DFT results

At the r²SCAN level, Ni₂InAl (space group No. 194) shows a mean imaginary part of the interband dielectric function from 800 to 2500 nm of 14.
At the r²SCAN level, Cu₃Au₇ (space group No. 12) shows a mean imaginary part of the interband dielectric function from 800 to 2500 nm of 14.
According to r²SCAN, Mg₂PdSi (space group No. 194) has a mean imaginary part of the interband dielectric function from 800 to 2500 nm of 11.
At the r2SCAN+rVV10 level, CaLaAu2Sb2 (space group P63/mmc) shows a mean imaginary part of the interband dielectric function from 800 to 2500 nm of 11.
According to r²SCAN, YPd₂P₂ (space group No. 139) has a mean imaginary part of the interband dielectric function from 800 to 2500 nm of 20.
At the r²SCAN level, La₂Pt₄Al₅ (space group No. 69) shows a mean imaginary part of the interband dielectric function from 800 to 2500 nm of 35.
At the r²SCAN level, Ti5Ru6Sn (space group Immm) shows a mean imaginary part of the interband dielectric function from 800 to 2500 nm of 19.
At the r²SCAN level, NiAu2Zn (space group P4mm) shows a mean imaginary part of the interband dielectric function from 800 to 2500 nm of 30.
According to r²SCAN, Mg₅Pd (space group No. 189) has a mean imaginary part of the interband dielectric function from 800 to 2500 nm of 25.
According to r²SCAN, LiSmCu₂P₂ (space group No. 164) has a mean imaginary part of the interband dielectric function from 800 to 2500 nm of 13.
At the r²SCAN level, Sc₂TiIr₃ (space group No. 65) shows a mean imaginary part of the interband dielectric function from 800 to 2500 nm of 29.
At the r²SCAN level, HfCoGa₅ (space group No. 123) shows a mean imaginary part of the interband dielectric function from 800 to 2500 nm of 25.
At the r²SCAN level, Co₃Ni (space group No. 194) shows a mean imaginary part of the interband dielectric function from 800 to 2500 nm of 34.
At the r²SCAN level, Hf₄AlGe (space group No. 124) shows a mean imaginary part of the interband dielectric function from 800 to 2500 nm of 27.
According to r²SCAN, dicobalt carbide (space group No. 58) has a mean imaginary part of the interband dielectric function from 800 to 2500 nm of 38.
At the r²SCAN level, Sr₃Ni₂As₄ (space group No. 12) shows a mean imaginary part of the interband dielectric function from 800 to 2500 nm of 13.
At the r2SCAN+rVV10 level, Y₆C₂Bi₃ (space group No. 139) shows a mean imaginary part of the interband dielectric function from 800 to 2500 nm of 11.
According to r²SCAN, BaRh₂Ge₂ (space group No. 70) has a mean imaginary part of the interband dielectric function from 800 to 2500 nm of 26.
At the r²SCAN level, Hf3PtAl3Si2 (space group P-62m) shows a mean imaginary part of the interband dielectric function from 800 to 2500 nm of 33.
According to r²SCAN, MgZrZn₂ (space group No. 123) has a mean imaginary part of the interband dielectric function from 800 to 2500 nm of 37.
At the r²SCAN level, AmZnSbO (space group No. 129) shows a mean imaginary part of the interband dielectric function from 800 to 2500 nm of 11.
According to r²SCAN, Sc₁₀Sn₄N₃ (space group No. 139) has a mean imaginary part of the interband dielectric function from 800 to 2500 nm of 20.
At the r2SCAN+rVV10 level, Y₆AlTe₃Se₂ (space group No. 12) shows a mean imaginary part of the interband dielectric function from 800 to 2500 nm of 16.
At the r²SCAN level, Sc₈P₃Te₃S (space group No. 166) shows a mean imaginary part of the interband dielectric function from 800 to 2500 nm of 14.